Compound; Space group; Case; Functional; Remark; Result
amorphous InGaZnO4 surface at a coverage of 6.9 OH per nm²; -; "surface Ga atom (bonded to 4 O; 2.5 Å below the surface's top heavy atom; one of 2 alike)"; r2SCAN ΔSCF on r2SCAN+rVV10 geometries; "its lab check passed, but had no case like this; one small patch, and a learned potential made the glass; the surface is metastable, as it has a lower form"; "Ga 2p3/2 core-level shift with respect to the substrate line 0.51 eV; Ga 2p3/2 initial-state shift vs. the substrate line 0.31 eV; ΔBE_final(Ga 2p3/2) vs. substrate peak 0.20 eV"
LaMg2Cu9; P63/mmc; r2SCAN structure; r2SCAN + Boltzmann transport with a constant mean free path; not checked against measurements; "three-axis average of the transverse orbital MR at a field-mean free path product of 100 T nm 9.2 %; three-axis average of the transverse orbital MR at a field-mean free path product of 1000 T nm 160 %; orbital Δρ∥/ρ0 averaged over three axes at Bℓ = 100 T·nm 3.1 %; orbital Δρ∥/ρ0 averaged over three axes at Bℓ = 1000 T·nm 37 %"
clean Ru(0001); -; "reaction MoO2Cl2 → MoO2Cl2* (between the inhibitors) at a full inhibitor layer of bis(dimethylamino)dimethylsilane (bound by SiMe2(NMe2)2 → SiC6H17N2* + ½ H2; 1.9 per nm²), simulation cell cross-section 1.57 nm²"; r2SCAN+rVV10; "not checked against measurements; the inhibitors move aside, over an unknown barrier"; energy of the adsorbed products relative to the separated reactants -2.91 eV
β-Si3N4(0001) with 6.0 NH2 and 6.0 NH per nm²; -; "band of the antisymmetric Si-N stretch of NH bonded to two Si (mixed with the bend of NH bonded to two Si; one mode per cell) at the reacting site before the step N-H* + MoF6 → N-MoF5* + HF, 1.5 nm² cell"; rev-vdW-DF2; -; d_avg of the bonds involved in the stretching mode 1.718 Å